Calculated properties

Task: estimate the r²SCAN result for ScZrFeCu [F-43m].
Answer: shear modulus 43.6 GPa, Young's modulus 115 GPa, Poisson ratio 0.31, density 6.39 g/cm³, hydrostatic bulk modulus 102 GPa and universal anisotropy index 0.01

Q: What does r²SCAN give for CoLa₂Si₂ [C2/m]?
A: The states at the Fermi level per eV per atom of its element (La 5d) is 0.35, the states at the Fermi level per eV per atom of its element (La 4f) is 0.041, the states at the Fermi level per eV per atom of its element (Co 3d) is 0.47 and the states at the Fermi level per eV per atom of its element (Si 3p) is 0.17.

Task: estimate the r²SCAN result for Ga₂AgMg₃Y₃ [P-62m].
Answer: absorption of a small sphere in water (400 to 700 nm) 19 μm²/μm³ and absorption of a small sphere in water (700 to 1350 nm) 5.6 μm²/μm³

Q: What does r²SCAN give for Zr2CP [R-3m]?
A: The states at the Fermi level per eV per atom of its element (Zr 4d) is 0.47, the states at the Fermi level per eV per atom of its element (C 2p) is 0.12 and the states at the Fermi level per eV per atom of its element (P 3p) is 0.18.